Simulation summary

1. AlK2CsO3 (space group C2/m): r2SCAN meta-GGA effective mass of electrons at an angle of 17° to [101] 0.41 m0, electron effective mass along [010] 0.43 m0, effective mass of electrons at an angle of 18° to [10−1] 0.49 m0
2. Au6AgCr (space group P4/mmm): r2SCAN meta-GGA real part of the dielectric constant at a wavelength of 633 nm -13, ε″(633 nm) 10